Relaxed structures from a DFT study of SiMe3(NHSiMe3) adsorbed on bare In0.5Ga0.5As(110)

They can include metastable forms and reference structures, such as a clean host or a free molecule. Learned potentials proposed many of the starting structures, and made any amorphous part.

A slab (As40C6Ga20H19In20NSi2), relaxed in r2SCAN+rVV10 with the first 32 atoms held:
108
Lattice="14.3476 0 0 -4.7253 13.5471 0 0 0 33" pbc="T T F"
As 2.444 0.86 5
As 12.024 4.247 5
As 7.255 7.634 5
As 2.487 11.021 5
As 9.668 0.518 5.185
As 4.9 3.905 5.185
As 0.132 7.292 5.185
As 9.711 10.679 5.185
In 9.822 3.061 5.726
In 5.054 6.448 5.726
In 0.286 9.835 5.726
In -4.482 13.222 5.726
Ga 2.691 3.124 5.833
Ga -2.077 6.511 5.833
Ga 7.503 9.898 5.833
Ga 2.734 13.285 5.833
As 5.932 0.875 7.337
In 13.05 3.345 7.277
As 1.163 4.262 7.337
In 8.282 6.731 7.277
As 10.743 7.649 7.337
In 3.514 10.118 7.277
As 5.975 11.035 7.337
In -1.255 13.505 7.277
Ga 5.899 3.35 7.38
Ga 1.131 6.737 7.38
Ga 10.71 10.124 7.38
Ga 5.942 13.51 7.38
As 13.013 0.725 7.492
As 8.245 4.112 7.492
As 3.476 7.498 7.492
As -1.292 10.885 7.492
As 9.56 0.82 9.434
As 4.783 4.224 9.432
As 0.021 7.602 9.433
As 9.581 10.994 9.427
As 2.268 0.702 9.526
In 2.32 3.325 9.494
Ga 9.506 3.303 9.472
As 11.874 4.065 9.539
Ga 4.697 6.707 9.527
In 11.907 6.689 9.479
As 7.064 7.452 9.518
Ga -0.037 10.085 9.469
In 7.121 10.074 9.485
As 2.33 10.829 9.544
In 2.372 13.455 9.481
Ga 9.527 13.478 9.484
As 8.348 4.211 11.449
As -1.246 11.031 11.415
As 13.093 0.841 11.482
As 5.808 0.718 11.611
Ga 13.063 3.309 11.6
Ga 8.23 6.667 11.558
As 10.575 7.474 11.592
As 3.591 7.577 11.588
Ga 3.494 10.039 11.607
As 5.845 10.845 11.638
Ga -1.264 13.487 11.568
In 5.887 3.356 11.674
As 1.064 4.098 11.665
In 1.104 6.736 11.69
In 10.664 10.096 11.671
In 5.91 13.471 11.69
Ga -2.209 6.42 13.097
Ga 7.453 9.767 13.123
Ga 2.639 13.198 13.128
Ga 2.675 3.017 13.151
In 9.841 3.081 13.235
In 0.232 9.908 13.183
In -4.455 13.245 13.234
In 4.942 6.563 13.628
As 7.443 7.418 13.735
As 2.622 0.667 13.78
As 12.182 4.088 13.782
As 2.575 10.85 13.774
As -0.182 7.459 13.912
As 9.431 0.61 13.963
As 4.757 3.959 13.955
As 9.5 10.776 13.956
H 1.84 5.371 14.544
H 5.393 9.803 14.55
H 3.292 8.197 15.16
C 1.885 5.144 15.608
C 5.638 9.922 15.609
H 2.393 4.187 15.749
N 3.87 7.511 15.659
H 6.718 10.064 15.724
H 5.144 10.841 15.931
H 0.853 5.042 15.952
H 6.488 6.392 16.555
Si 2.74 6.466 16.62
H 1.035 8.27 16.648
Si 5.069 8.456 16.629
H 7.423 7.804 17.002
C 6.457 7.313 17.139
C 1.444 7.574 17.384
H 4.51 4.957 17.476
H 0.611 6.96 17.736
C 3.726 5.571 17.925
H 3.478 9.873 17.917
H 6.365 7.04 18.192
H 1.818 8.151 18.229
C 4.315 9.217 18.162
H 3.042 4.89 18.439
H 5.091 9.84 18.62
H 4.181 6.21 18.68
H 3.987 8.5 18.915

A slab (As40C6Ga20H19In20NSi2), relaxed in r2SCAN+rVV10 with the first 32 atoms held:
108
Lattice="14.3476 0 0 -4.7253 13.5471 0 0 0 33" pbc="T T F"
As 2.444 0.86 5
As 12.024 4.247 5
As 7.255 7.634 5
As 2.487 11.021 5
As 9.668 0.518 5.185
As 4.9 3.905 5.185
As 0.132 7.292 5.185
As 9.711 10.679 5.185
In 9.822 3.061 5.726
In 5.054 6.448 5.726
In 0.286 9.835 5.726
In -4.482 13.222 5.726
Ga 2.691 3.124 5.833
Ga -2.077 6.511 5.833
Ga 7.503 9.898 5.833
Ga 2.734 13.285 5.833
As 5.932 0.875 7.337
In 13.05 3.345 7.277
As 1.163 4.262 7.337
In 8.282 6.731 7.277
As 10.743 7.649 7.337
In 3.514 10.118 7.277
As 5.975 11.035 7.337
In -1.255 13.505 7.277
Ga 5.899 3.35 7.38
Ga 1.131 6.737 7.38
Ga 10.71 10.124 7.38
Ga 5.942 13.51 7.38
As 13.013 0.725 7.492
As 8.245 4.112 7.492
As 3.476 7.498 7.492
As -1.292 10.885 7.492
As 9.536 0.831 9.428
As 4.79 4.203 9.435
As 0.014 7.608 9.431
As 9.598 10.985 9.433
As 2.284 0.664 9.544
In 2.327 3.29 9.479
Ga 9.483 3.315 9.484
As 11.845 4.085 9.525
Ga 4.737 6.687 9.471
In 11.899 6.708 9.491
As 7.104 7.45 9.538
Ga -0.074 10.091 9.527
In 7.136 10.074 9.48
As 2.293 10.839 9.515
In 2.348 13.461 9.489
Ga 9.538 13.468 9.47
As 13.053 0.864 11.417
As 3.578 7.595 11.447
As 8.32 4.224 11.481
As 5.796 0.68 11.647
Ga 13.035 3.32 11.568
As 1.036 4.096 11.609
Ga 8.292 6.692 11.598
Ga 3.457 10.052 11.553
As 5.804 10.857 11.595
As -1.181 10.958 11.589
Ga -1.279 13.421 11.607
In 5.863 3.306 11.691
In 1.121 6.732 11.667
As 10.642 7.479 11.659
In 10.681 10.118 11.689
In 5.889 13.478 11.674
Ga 2.597 3.039 13.127
Ga -2.098 6.393 13.146
Ga 7.37 9.807 13.101
Ga 2.676 13.143 13.129
In 9.838 3.072 13.232
In 5.069 6.463 13.232
In -4.537 13.294 13.187
In 0.158 9.919 13.624
As 2.657 10.792 13.729
As 2.532 0.691 13.773
As 12.188 4.045 13.779
As 7.411 7.472 13.78
As -0.008 7.319 13.947
As 9.4 10.845 13.914
As 9.447 0.605 13.96
As 4.665 3.992 13.964
H -2.947 8.667 14.474
H 0.593 13.099 14.641
H -1.536 11.472 15.218
C 11.39 8.416 15.534
H -2.52 7.423 15.674
N -0.947 10.77 15.679
C 0.811 13.181 15.709
H 10.341 8.378 15.836
H 1.884 13.346 15.846
H 5.012 0.525 16.059
H 1.696 9.608 16.451
Si -2.043 9.656 16.599
Si 0.274 11.664 16.669
H -3.871 11.31 16.788
H 2.633 10.993 16.969
C 1.67 10.492 17.088
H -0.238 8.094 17.262
C -3.319 10.684 17.493
C -1.003 8.669 17.79
H 10.301 10.013 17.958
H 1.593 10.155 18.124
H -1.272 13.002 18.102
H -1.669 7.95 18.276
H -2.904 11.323 18.27
C -0.428 12.33 18.269
H -0.519 9.25 18.574
H 0.367 12.918 18.74
H -0.729 11.564 18.983

A slab (As40C6Ga20H19In20NSi2), relaxed in r2SCAN+rVV10 with the first 32 atoms held:
108
Lattice="14.3476 0 0 -4.7253 13.5471 0 0 0 33" pbc="T T F"
As 2.444 0.86 5
As 12.024 4.247 5
As 7.255 7.634 5
As 2.487 11.021 5
As 9.668 0.518 5.185
As 4.9 3.905 5.185
As 0.132 7.292 5.185
As 9.711 10.679 5.185
In 9.822 3.061 5.726
In 5.054 6.448 5.726
In 0.286 9.835 5.726
In -4.482 13.222 5.726
Ga 2.691 3.124 5.833
Ga -2.077 6.511 5.833
Ga 7.503 9.898 5.833
Ga 2.734 13.285 5.833
As 5.932 0.875 7.337
In 13.05 3.345 7.277
As 1.163 4.262 7.337
In 8.282 6.731 7.277
As 10.743 7.649 7.337
In 3.514 10.118 7.277
As 5.975 11.035 7.337
In -1.255 13.505 7.277
Ga 5.899 3.35 7.38
Ga 1.131 6.737 7.38
Ga 10.71 10.124 7.38
Ga 5.942 13.51 7.38
As 13.013 0.725 7.492
As 8.245 4.112 7.492
As 3.476 7.498 7.492
As -1.292 10.885 7.492
As 9.55 0.827 9.433
As 4.789 4.213 9.436
As 0.015 7.606 9.432
As 9.597 10.986 9.436
As 2.276 0.68 9.528
In 2.328 3.303 9.478
Ga 9.485 3.311 9.485
As 11.853 4.069 9.533
Ga 4.718 6.698 9.484
In 11.903 6.694 9.486
As 7.087 7.453 9.534
Ga -0.051 10.091 9.489
In 7.135 10.078 9.484
As 2.318 10.842 9.534
In 2.362 13.465 9.49
Ga 9.533 13.47 9.48
As 13.085 0.834 11.463
As 8.322 4.22 11.48
As 3.55 7.613 11.469
As -1.208 10.995 11.485
As 5.81 0.692 11.643
Ga 13.039 3.298 11.583
As 1.032 4.096 11.612
Ga 8.272 6.686 11.588
As 10.619 7.47 11.638
Ga 3.493 10.078 11.594
As 5.844 10.86 11.626
Ga -1.262 13.46 11.575
In 5.862 3.316 11.692
In 1.088 6.72 11.688
In 10.68 10.098 11.689
In 5.9 13.487 11.689
Ga 2.606 3.045 13.118
Ga -2.146 6.402 13.138
Ga 7.417 9.793 13.129
In 9.842 3.077 13.241
In 5.065 6.475 13.23
In -4.489 13.24 13.234
Ga 2.631 13.189 13.209
In 0.254 9.886 13.322
As 2.576 0.702 13.745
As 12.191 4.057 13.779
As 7.414 7.451 13.78
As 2.648 10.821 13.777
As 9.455 0.613 13.967
As 4.662 4.01 13.963
As -0.092 7.378 13.96
As 9.473 10.773 13.964
H -0.896 11.771 15.027
H 5.261 0.152 15.068
H -1.859 10.299 15.352
H 6.436 1.406 15.504
C -1.061 10.946 15.729
C 6.002 0.452 15.816
H -0.14 10.37 15.87
H 2.068 13.244 15.878
H -2.997 13.446 16.538
H 3.15 1.739 16.63
H -3.901 11.974 16.89
H 4.342 2.907 17.177
C -3.1 12.625 17.251
C 3.882 1.944 17.413
Si -1.516 11.66 17.423
Si 5.185 0.615 17.506
N -0.228 12.65 18.015
H -2.511 9.552 18.247
H -3.406 13.047 18.211
H 3.349 2.042 18.362
H 6.997 1.996 18.473
C -1.73 10.229 18.599
H -0.81 9.647 18.694
H 0.347 12.175 18.699
H 7.274 0.29 18.809
C 6.503 1.062 18.75
H -2.014 10.576 19.595
H 6.079 1.194 19.748

A slab (As40C6Ga20H19In20NSi2), relaxed in r2SCAN+rVV10 with the first 32 atoms held:
108
Lattice="14.3476 0 0 -4.7253 13.5471 0 0 0 33" pbc="T T F"
As 2.444 0.86 5
As 12.024 4.247 5
As 7.255 7.634 5
As 2.487 11.021 5
As 9.668 0.518 5.185
As 4.9 3.905 5.185
As 0.132 7.292 5.185
As 9.711 10.679 5.185
In 9.822 3.061 5.726
In 5.054 6.448 5.726
In 0.286 9.835 5.726
In -4.482 13.222 5.726
Ga 2.691 3.124 5.833
Ga -2.077 6.511 5.833
Ga 7.503 9.898 5.833
Ga 2.734 13.285 5.833
As 5.932 0.875 7.337
In 13.05 3.345 7.277
As 1.163 4.262 7.337
In 8.282 6.731 7.277
As 10.743 7.649 7.337
In 3.514 10.118 7.277
As 5.975 11.035 7.337
In -1.255 13.505 7.277
Ga 5.899 3.35 7.38
Ga 1.131 6.737 7.38
Ga 10.71 10.124 7.38
Ga 5.942 13.51 7.38
As 13.013 0.725 7.492
As 8.245 4.112 7.492
As 3.476 7.498 7.492
As -1.292 10.885 7.492
As 9.549 0.845 9.426
As 4.796 4.212 9.437
As -0.01 7.604 9.409
As 9.603 10.992 9.441
As 2.282 0.665 9.538
In 2.34 3.287 9.469
Ga 9.496 3.33 9.479
As 11.865 4.079 9.545
Ga 4.73 6.698 9.478
In 11.871 6.704 9.536
As 7.101 7.448 9.536
Ga -0.069 10.086 9.488
In 7.15 10.067 9.463
As 2.298 10.843 9.524
In 2.367 13.467 9.483
Ga 9.528 13.482 9.492
As 3.529 7.605 11.44
As 13.088 0.869 11.476
As 8.347 4.233 11.475
As -1.223 10.972 11.499
As 5.805 0.696 11.634
Ga 13.053 3.352 11.621
As 1.066 4.065 11.61
In 1.067 6.682 11.628
Ga 8.299 6.715 11.594
Ga 3.486 10.068 11.562
As 5.81 10.888 11.556
Ga -1.263 13.438 11.595
In 5.891 3.324 11.688
As 10.656 7.441 11.746
In 10.649 10.064 11.695
In 5.908 13.5 11.67
Ga 2.628 3.014 13.135
Ga 7.344 9.849 13.076
Ga 2.664 13.173 13.126
In 9.879 3.052 13.212
In 5.023 6.47 13.211
In 0.35 9.813 13.214
In -4.477 13.261 13.232
Ga 12.042 6.504 13.615
As 7.341 7.528 13.738
As 2.607 0.667 13.789
As 12.209 4.04 13.819
As 2.675 10.832 13.769
As 0.001 7.343 13.908
As 9.388 10.797 13.94
As 9.446 0.596 13.954
As 4.687 4.004 13.964
H 8.988 5.184 14.337
H -2.01 9.818 14.504
H 10.338 7.94 14.949
C 8.996 4.915 15.395
N 10.956 7.3 15.465
H 9.493 3.953 15.562
C -1.85 9.902 15.579
H 7.952 4.813 15.701
H -0.798 10.137 15.779
H -2.45 10.748 15.921
Si 9.858 6.219 16.432
Si -2.329 8.348 16.516
H -0.794 6.366 16.663
H 8.326 8.168 16.737
H 0.054 7.864 16.977
C -0.887 7.338 17.147
H 11.671 4.7 17.171
H 7.607 6.671 17.301
C 8.537 7.243 17.277
C 10.898 5.292 17.669
H 10.209 9.561 17.753
C 11.111 9.005 18.015
H 10.238 4.592 18.189
H -0.992 7.173 18.222
H 8.8 7.5 18.303
H 11.375 5.916 18.423
H -2.545 9.711 18.487
H 10.858 8.253 18.761
